First-principles data

* C20H12F2N4O4 in Cc: rVV10 lowest zone-center optical phonon frequency (negative if imaginary) 25.02 cm^-1